Calculations on Ba2MgO3 (space group C2/c) with r2SCAN yield a calculated bandgap energy of 4.11 eV. Calculations on YB3O6 (space group Ibam) with HSE06 yield a calculated bandgap energy of 6.93 eV.